First-principles data

| Formula | Case | Method | Remark | Change in the top-interface n-type Schottky barrier height relative to the unmodified interface [eV] |
|---|---|---|---|---|
| ferroelectric o-phase (Pca21) Hf0.5Zr0.5O2 (111) layer between two grounded Ru (0001) contacts | film of 6 cation layers, cation-ordered alloy, lattice-matched hcp Ru, sharp interfaces and one domain, cubic fluorite as the P = 0 reference, first metal plane of the top electrode made of Ta, P up, toward the top interface | LDA on r²SCAN+rVV10 geometries | not checked against measurements; the film became distorted at an interface | -0.72 |
| ferroelectric o-phase (Pca21) Hf0.5Zr0.5O2 (001) layer between two grounded W (110) contacts | 8 cation planes thick, ordered alloy, bcc W strained to the oxide's in-plane lattice, abrupt single-domain model, P relative to fluorite (cubic), top W electrode with its interface plane replaced by Nb, P away from the top interface | LDA on r²SCAN+rVV10 geometries | not checked against measurements | -0.35 |